[r2SCAN] ordered ZnS0.6Se0.4 [Imm2], (100) face, film 5.8 angstroms in thickness: surface energy = 0.52 J/m²
[HSE06] ZrMoSi [Pnma], (001) surface, 4.1 Å film (remark: doubtful: it includes the strain energy of another functional's geometry): surface energy = 2.73 J/m²